DFT results

compound, case, functional, remark, ε(+1/0) − E_v [eV]
orthorhombic Y₂TiO₅, O self-interstitial (Oᵢ), r2SCAN with HSE06 band edges, further charges may be stable, 0.23